We ran PBEsol ΔSCF on r²SCAN geometries on Zn(Ga) in indium gallium zinc oxide (P2/m) (Ga and Zn ordered in rows, charge -1, atom: Ga with 5 O at 1.86 to 2.02 Å, 3.1 Å from the defect) (remark: such values missed their lab check, which had only other elements) and found that its change in gallium 2p binding energy from its perfect-crystal value is -0.55 eV.
We ran r²SCAN ΔSCF on Va(O) in monoclinic gallium sesquioxide (charge +2, on the Ga site with 4 O at 1.84 to 1.87 Å and the O site with 4 Ga at 1.87 to 2.08 Å, atom: Ga with 5 O at 1.85 to 2.04 Å, 2.2 Å from the defect) (remark: such values missed their lab check, which had only other elements) and found that its Ga 2p binding energy shift with respect to the corresponding site in the pristine bulk is 1.00 eV, its Ga 2p core-level binding energy shift relative to the average over Ga sites in the perfect crystal is 0.96 eV, its initial-state contribution to the Ga 2p core-level shift relative to the same site in the perfect crystal is 1.04 eV and its screening contribution to the Ga 2p binding-energy shift with respect to the corresponding site in the pristine crystal is -0.04 eV.